- SrZrPd2Sb2 [#164]: r²SCAN optical absorption per unit volume of a small spherical particle in water between 400 and 700 nm 11 μm²/μm³, optical absorption per unit volume of a small spherical particle in water between 700 and 1350 nm 4.2 μm²/μm³
- Ta4WGeB2 [#140]: r²SCAN optical absorption per unit volume of a small spherical particle in water between 400 and 700 nm 12 μm²/μm³, optical absorption per unit volume of a small spherical particle in water between 700 and 1350 nm 4.9 μm²/μm³
- MgPd6Cu2 [P-3m1]: r²SCAN optical absorption per unit volume of a small spherical particle in water between 400 and 700 nm 20 μm²/μm³, optical absorption per unit volume of a small spherical particle in water between 700 and 1350 nm 4.3 μm²/μm³
- SmRu4Sn6 [#121]: r²SCAN optical absorption per unit volume of a small spherical particle in water between 400 and 700 nm 9.4 μm²/μm³, optical absorption per unit volume of a small spherical particle in water between 700 and 1350 nm 3.5 μm²/μm³
- HfTiRh [#107]: r²SCAN optical absorption per unit volume of a small spherical particle in water between 400 and 700 nm 13 μm²/μm³, optical absorption per unit volume of a small spherical particle in water between 700 and 1350 nm 4.5 μm²/μm³
- Hf2ZnGe [#11]: r²SCAN optical absorption per unit volume of a small spherical particle in water between 400 and 700 nm 15 μm²/μm³, optical absorption per unit volume of a small spherical particle in water between 700 and 1350 nm 7.7 μm²/μm³
- ScTeSe [#63]: r2SCAN+rVV10 optical absorption per unit volume of a small spherical particle in water between 400 and 700 nm 13 μm²/μm³, optical absorption per unit volume of a small spherical particle in water between 700 and 1350 nm 5.9 μm²/μm³
- La2InAl3 [Fmmm]: r²SCAN optical absorption per unit volume of a small spherical particle in water between 400 and 700 nm 15 μm²/μm³, optical absorption per unit volume of a small spherical particle in water between 700 and 1350 nm 5.6 μm²/μm³
- Sc4CuIn3 [#123]: r²SCAN optical absorption per unit volume of a small spherical particle in water between 400 and 700 nm 16 μm²/μm³, optical absorption per unit volume of a small spherical particle in water between 700 and 1350 nm 6.6 μm²/μm³
- Ba3Zn2In3 [#63]: r²SCAN optical absorption per unit volume of a small spherical particle in water between 400 and 700 nm 17 μm²/μm³, optical absorption per unit volume of a small spherical particle in water between 700 and 1350 nm 6.7 μm²/μm³
- Zr6PtSe2 [P-62m]: r²SCAN optical absorption per unit volume of a small spherical particle in water between 400 and 700 nm 14 μm²/μm³, optical absorption per unit volume of a small spherical particle in water between 700 and 1350 nm 3.8 μm²/μm³
- YNiGa2Al4 [#123]: r²SCAN optical absorption per unit volume of a small spherical particle in water between 400 and 700 nm 11 μm²/μm³, optical absorption per unit volume of a small spherical particle in water between 700 and 1350 nm 5.2 μm²/μm³
- Ba2NiCu3Si2 [#156]: r²SCAN optical absorption per unit volume of a small spherical particle in water between 400 and 700 nm 28 μm²/μm³, optical absorption per unit volume of a small spherical particle in water between 700 and 1350 nm 6.0 μm²/μm³
- Fe2B7 [#55]: r²SCAN optical absorption per unit volume of a small spherical particle in water between 400 and 700 nm 13 μm²/μm³, optical absorption per unit volume of a small spherical particle in water between 700 and 1350 nm 4.8 μm²/μm³
- MgHf6Zr [Amm2]: r²SCAN optical absorption per unit volume of a small spherical particle in water between 400 and 700 nm 13 μm²/μm³, optical absorption per unit volume of a small spherical particle in water between 700 and 1350 nm 4.9 μm²/μm³
- SrAg2GaAl [P4/nmm]: r²SCAN optical absorption per unit volume of a small spherical particle in water between 400 and 700 nm 32 μm²/μm³, optical absorption per unit volume of a small spherical particle in water between 700 and 1350 nm 3.2 μm²/μm³
- W2PdPt3 [#25]: r²SCAN optical absorption per unit volume of a small spherical particle in water between 400 and 700 nm 8.4 μm²/μm³, optical absorption per unit volume of a small spherical particle in water between 700 and 1350 nm 3.3 μm²/μm³
- Mg7Cu2Ga2 [#12]: r²SCAN optical absorption per unit volume of a small spherical particle in water between 400 and 700 nm 8.8 μm²/μm³, optical absorption per unit volume of a small spherical particle in water between 700 and 1350 nm 2.0 μm²/μm³
- CrRhAs [P-62m]: r²SCAN optical absorption per unit volume of a small spherical particle in water between 400 and 700 nm 14 μm²/μm³, optical absorption per unit volume of a small spherical particle in water between 700 and 1350 nm 4.5 μm²/μm³
- Y2Al3Ge2 [C2/m]: r²SCAN optical absorption per unit volume of a small spherical particle in water between 400 and 700 nm 11 μm²/μm³, optical absorption per unit volume of a small spherical particle in water between 700 and 1350 nm 4.4 μm²/μm³
- cubic double perovskite Ba2YIrO6: r²SCAN optical absorption per unit volume of a small spherical particle in water between 400 and 700 nm 9.4 μm²/μm³, optical absorption per unit volume of a small spherical particle in water between 700 and 1350 nm 1.1 μm²/μm³
- La2PdCu [#38]: r²SCAN optical absorption per unit volume of a small spherical particle in water between 400 and 700 nm 22 μm²/μm³, optical absorption per unit volume of a small spherical particle in water between 700 and 1350 nm 6.8 μm²/μm³
- La2NiRh3Sn4 [#115]: r²SCAN optical absorption per unit volume of a small spherical particle in water between 400 and 700 nm 24 μm²/μm³, optical absorption per unit volume of a small spherical particle in water between 700 and 1350 nm 7.8 μm²/μm³
- Ca2MgPd3Ge4 [#115]: r²SCAN optical absorption per unit volume of a small spherical particle in water between 400 and 700 nm 34 μm²/μm³, optical absorption per unit volume of a small spherical particle in water between 700 and 1350 nm 4.6 μm²/μm³
- La4YS5 [#87]: r²SCAN optical absorption per unit volume of a small spherical particle in water between 400 and 700 nm 50 μm²/μm³, optical absorption per unit volume of a small spherical particle in water between 700 and 1350 nm 8.7 μm²/μm³
- Ti5Mn4Ga [#123]: r²SCAN optical absorption per unit volume of a small spherical particle in water between 400 and 700 nm 9.4 μm²/μm³, optical absorption per unit volume of a small spherical particle in water between 700 and 1350 nm 4.5 μm²/μm³
- RuIrP [#216]: r²SCAN optical absorption per unit volume of a small spherical particle in water between 400 and 700 nm 24 μm²/μm³, optical absorption per unit volume of a small spherical particle in water between 700 and 1350 nm 1.9 μm²/μm³
- WMoTeSe2S [#156]: r2SCAN+rVV10 optical absorption per unit volume of a small spherical particle in water between 400 and 700 nm 5.8 μm²/μm³, optical absorption per unit volume of a small spherical particle in water between 700 and 1350 nm 0.71 μm²/μm³
- Rh2AgGa2 [#127]: r²SCAN optical absorption per unit volume of a small spherical particle in water between 400 and 700 nm 24 μm²/μm³, optical absorption per unit volume of a small spherical particle in water between 700 and 1350 nm 5.8 μm²/μm³
- Ba2GaSbAs [#11]: r2SCAN+rVV10 optical absorption per unit volume of a small spherical particle in water between 400 and 700 nm 11 μm²/μm³, optical absorption per unit volume of a small spherical particle in water between 700 and 1350 nm 7.1 μm²/μm³
- Sc3Pt2Zn [#164]: r²SCAN optical absorption per unit volume of a small spherical particle in water between 400 and 700 nm 27 μm²/μm³, optical absorption per unit volume of a small spherical particle in water between 700 and 1350 nm 6.5 μm²/μm³
- Ru4Ga3Sn [P4/mmm]: r²SCAN optical absorption per unit volume of a small spherical particle in water between 400 and 700 nm 15 μm²/μm³, optical absorption per unit volume of a small spherical particle in water between 700 and 1350 nm 13 μm²/μm³